DFT-PBEsol gives NaMgBiI₆ in P312 a bulk elastic modulus of 15 GPa. DFT-PBEsol gives terbium gallium garnet (Tb₃Ga₅O₁₂) a lattice parameter along the a axis of 12.30 Å, a crystal density of 7.256 g/cm3 and an average distance from each atom to its closest neighbor of 1.940 Å. Experiment gives it a = 12.34 Å (garnet) and a density of 7.13 g/cm³ (theoretical density).